SnBeZnGeN4(010) surface (#7) | r²SCAN | specific surface energy 1.7 J m-2
InLuS2(0001) surface (#166) | r²SCAN+rVV10 | specific surface energy 0.2 J m-2
Ti4Ru7As6 (Im-3m), (321) surface | r²SCAN | specific surface energy 1.6 J m-2
Th2CsP3(0001) surface (#164), another termination | r²SCAN+rVV10 (remark: may be polar) | specific surface energy 1.0 J m-2